Computed values

| Crystal | Symmetry | Functional | Enthalpy of formation [eV/atom] |
|---|---|---|---|
| B5PN2Sb2 | I-4m2 | SCAN+rVV10 | 0.4 |